First-principles data

formula & symmetry & case & functional & remark & result \\
\hline
K$_2$OsBr$_6$ & #225 & uniaxial [111] strain of +1% & r²SCAN & - & density of states within about 0.2 eV of the Fermi energy 0.586 states/eV per atom; spin polarization ratio near the Fermi energy -100 %; largest local spin magnetic moment μ$_{spin}$ 1.520 μB; elastic strain energy 0.212 meV/atom; tension-positive uniaxial stress 0.239 GPa \\
AsS & #194 & at 4.5 GPa & r²SCAN & - & density of states within about 0.2 eV of the Fermi energy 0.419 states/eV per atom \\
TaPd$_2$Au & #139 & - & LDA & - & density of states within about 0.2 eV of the Fermi energy 0.608 states/eV per atom; Fermi-surface average of v$_F$ 3.475 10⁵ m/s \\
U$_2$W & #139 & - & PBEsol & - & density of states within about 0.2 eV of the Fermi energy 2.238 states/eV per atom; Fermi-surface average of v$_F$ 2.280 10⁵ m/s \\
Ce$_2$FeGe$_4$ & #38 & - & PBEsol & - & density of states within about 0.2 eV of the Fermi energy 1.456 states/eV per atom; spin polarization ratio near the Fermi energy -20.69 %; largest local spin magnetic moment μ$_{spin}$ 0.918 μB \\
Ta2Mo5 & R-3m & +2% biaxial strain in the (10-10) plane, other dimensions held & PBEsol & - & density of states within about 0.2 eV of the Fermi energy 0.476 states/eV per atom; elastic strain energy 21.58 meV/atom; mean in-plane normal stress in the tension-positive convention 10.71 GPa \\
Pb$_2$In$_2$S$_3$Po$_2$ & #164 & (0001)-plane biaxial strain: +2.4%, cell clamped out of plane & optB88-vdW & - & density of states within about 0.2 eV of the Fermi energy 0.064 states/eV per atom \\
Cd$_3$PdGa$_3$Sn$_2$ & #189 & - & AM05 & doubtful & density of states within about 0.2 eV of the Fermi energy 0.370 states/eV per atom \\
MgTaPtAu & #99 & - & SCAN+rVV10 & - & density of states within about 0.2 eV of the Fermi energy 0.467 states/eV per atom; Fermi-surface average of v$_F$ 6.024 10⁵ m/s \\
B19 WIr & - & - & optB88-vdW & - & density of states within about 0.2 eV of the Fermi energy 0.631 states/eV per atom; Fermi-surface average of v$_F$ 5.511 10⁵ m/s \\
InTa3Bi5 & P6/mmm & -3% biaxial strain in the (10-10) plane & LAK & - & density of states within about 0.2 eV of the Fermi energy 0.479 states/eV per atom \\
TaRhCo$_2$ & #123 & - & LDA & - & density of states within about 0.2 eV of the Fermi energy 0.884 states/eV per atom; Fermi-surface average of v$_F$ 3.045 10⁵ m/s \\